- BiHg7O8 (space group Cm, monoclinic), pair in the close arrangement: optB88-vdW (remark: doubtful: it includes the strain energy of another functional's geometry) pair association energy (negative favors association) 0.325 eV
- SrSiV2O8(11-20) (space group P-3, trigonal), 7.9 Å slab: r2SCAN work function φ 5.70 eV
- ZnTi10Sb5 (space group C2, monoclinic), neutral Ti vacancy defect (VTi) (15-fold site), 32 atoms per supercell: r2SCAN (remark: doubtful: the average over energy may be far from the value at the Fermi level itself, and can even change the other way) mean density of states in a window of roughly ±0.4 eV centred on E_F 0.858 states/eV per atom
- VNb2Ti (space group F-43m, cubic): SevenNet-0 (machine-learned potential) lowest Γ-point phonon frequency excluding acoustic modes (imaginary reported as negative) 107.7 cm^-1
- double perovskite strontium aluminum tantalate, Rb atom occupying a Sr lattice site (RbSr), 1/8 substitution: HSE06 (remark: doubtful: it includes the strain energy of another functional's geometry) substitution energy 6.09 eV
- C15 Cr2Nb (space group Fd-3m, cubic): vdW-DF-cx mean density of states in a window of roughly ±0.4 eV centred on E_F 1.131 states/eV per atom
- Sc2MnNi2 (space group C2/m), Pt substituting for Ni, 1 in 12: PBEsol mean density of states in a window of roughly ±0.4 eV centred on E_F 0.944 states/eV per atom, spin polarization around the Fermi energy 0.04 %, total spin moment per cell 0.132 μ_B, maximum local spin moment 2.999 μ_B
- Au6Sr2Ba (space group P6/mmm, hexagonal): r2SCAN volume 26.4 Å^3/atom
- WTi2 (space group I4/mmm, tetragonal): r2SCAN volume 16.6 Å^3/atom
- antimony trisulfide (space group P-1, triclinic), sheet, 2-layer stack: HSE12s E_vac − E_CBM 3.19 eV
- seligmannite (PbCuAsS3): MS0 computed largest gap near E_F 1.011 eV, computed energy gap between occupied and unoccupied states 1.011 eV; vs lab value: band gap = 1.31 eV (orthorhombic)
- Cd2Zn3S2Te3 (space group R3m), (11-20) surface, 8.4 Å film: r2SCAN ionization potential 5.67 eV
- CrNb5CN5 (space group Pm, monoclinic): HISS (remark: not the ground state) maximum local spin moment 3.041 μ_B
- ordered Hf0.5Ti0.5As0.5P0.5 (space group P-3m1, trigonal): mBEEF mean density of states in a window of roughly ±0.4 eV centred on E_F 0.339 states/eV per atom
- TiNbW2N4 (space group Amm2), C substituting for N (next to 2 Nb, 1 Ti and 3 W), 1 in 12: PBEsol+DMFT largest screened d-shell local moment in the paramagnetic phase 0.077 μ_B, largest instantaneous d-electron local moment 1.587 μ_B
- SnMo2Se6 (space group Cm, monoclinic), neutral Se on the Mo site (SeMo) (site 2 of 2), 27 atoms per supercell: rVV10 mean density of states in a window of roughly ±0.4 eV centred on E_F 0.448 states/eV per atom
- RbICl(100) (space group P-1, triclinic), 18.3 Å slab: r2SCAN ionization potential 5.56 eV
- NiRuW2 (space group P4/mmm, tetragonal), Pd atom occupying a Ni lattice site (PdNi), 1/8 substitution: r2SCAN a-axis lattice constant 3.823 Å, c lattice constant 3.835 Å, average of the 12 shortest interatomic distances from the doping site 2.739 Å, per-atom volume change ΔV/V_0 0.879 %
- Sn2NiPd9 (space group P4/mmm, tetragonal): PBEsol (remark: not the ground state; doubtful) K_0 188 GPa
- Pd3Co5(11-20) (space group R3m, rhombohedral), 3.9 Å slab: PBEsol surface energy per unit area 2.27 J/m²
- Hf2SSe3 (space group Pmn21): PET-OMAD-S+D3(BJ) (machine-learned potential) volume 22.3 Å^3/atom
- Ti3Zn2O (space group P4132), (001) surface, 6.7 Å film: HISS work function φ 3.80 eV
- RuMnScSi2 (space group I-4m2, tetragonal): PBEsol single-crystal elastic constant C13 120.0 GPa, single-crystal elastic constant C33 271.2 GPa, single-crystal elastic constant C44 75.18 GPa, maximum local spin moment 2.456 μ_B, Poisson's ratio (Hill) 0.311, longitudinal sound velocity v_l (polycrystalline) 6.700 km/s
- Al4GaScN6 (space group P3m1, trigonal), neutral Al vacancy defect (VAl) (site 4 of 4), 36 atoms per supercell: r2SCAN computed largest gap near E_F 1.760 eV, computed energy gap between occupied and unoccupied states 0.140 eV
- Bi3Ca5O12 (space group P-62m, hexagonal), neutral O vacancy defect (VO) (5-fold site), 40-atom cell, chemical potentials of the pure elements: r2SCAN E_f 1.92 eV
- Zr6PTe29 (space group Amm2): rVV10 computed energy gap between occupied and unoccupied states 0.000 eV
- Au7AgIn6Sn2 (space group Pmm2), neutral In interstitial, 32-atom cell, from the pure elements: PBEsol E_f 1.34 eV
- Co5Fe3Mn3Si5 (space group R3m, rhombohedral): MACE-MPA-0 (machine-learned potential) K_0 195 GPa
- PtRhV6 (space group Pm-3, cubic): TPSS mean density of states in a window of roughly ±0.4 eV centred on E_F 1.134 states/eV per atom
- Zr8Au (space group I4/mmm): MACE-MPA-0 (machine-learned potential) (remark: doubtful: it relaxed to a cell whose proportions differ from the given one's by over 8%) volume 22.3 Å^3/atom
- SnCaSr2Te4 (space group P2/m, monoclinic), neutral Sr vacancy defect (VSr) (site 1 of 2), 32-atom cell, chemical potentials of the pure elements: r2SCAN E_f 4.91 eV
- brownmillerite dicalcium aluminate: HSE06 computed energy gap 5.27 eV